First-principles data

[HSE06] AuCuIn4 in P4/mmm, no. 123, -0.5% biaxial strain parallel to (110): density of electronic states g(E) within roughly 0.2 eV on either side of the Fermi level = 0.295 states/eV per atom, energy difference ΔE with respect to the unstrained lattice = 0.416 meV atom⁻¹, mean in-plane stress (negative in compression) = -0.618 GPa
[r2SCAN+SOC] MgYSn2 in P4/mmm, no. 123: density of electronic states g(E) within roughly 0.2 eV on either side of the Fermi level = 0.433 states/eV per atom, mean Fermi velocity ⟨vF⟩ = 7.381 10⁵ m/s
[r2SCAN] FrRbK2OBr2 in I4mm, no. 107: mean electronic dielectric constant ε∞ = 2.721, n_avg (long-wavelength limit, mean over directions) = 1.649
[PBEsol] La4PAsBiSb in P2/m: enthalpy of formation = -1.33 eV/atom